Calculated properties

Formula; Symmetry; Functional; Mean first-shell distance at the Lu site [Å]
lutetium oxide (Lu2O3); C2/m, No. 12; DFT (r2SCAN); 2.229